First-principles data

[r²SCAN+rVV10] α-cristobalite SiO2(101) with 4.9 single silanols per nm², band of the symmetric N-C stretch of CH3 bonded to N (the lower in wavenumber of 2 such; one mode per cell) at the reacting site after the step Al-O-H* + Hf(NMe2)4 → Al-O-Hf(NMe2)3* + HNMe2 (earlier: AlMe3 monomer binds at O-H and loses Me as CH4, then H2O replaces the grafted group's Me with OH, releasing CH4 (twice)), 1.6 nm² cell (remark: the product may have lower forms): average length of the bonds undergoing the stretching vibration = 1.466 Å, longitudinal Cartesian force constant between the bonded atoms = 18.8 eV/Å², portion of the band attributable to the stated motion = 64 %